Simulation summary

PBEsol run on ScAuS2 in R-3m finished: bulk modulus K = 70 GPa
PET-MAD-S 1.6+D3(BJ) (machine-learned potential) run on Sb2S2Se in R-3m finished: bulk modulus K = 37 GPa
MACE-MPA-0 (machine-learned potential) run on Sn3MnO in Pm-3m finished: bulk modulus K = 79 GPa
revPBE0 run on Al6InP6As in R3m finished: bulk modulus K = 83 GPa